We ran r²SCANh on Ba₂SrZn₃O₆ [C2] (remark: doubtful: it includes the strain energy of another functional's geometry) and found that its enthalpy of mixing ΔH_mix from the P3121 end members BaZnO₂ and SrZnO₂ is 1.750 meV per atom.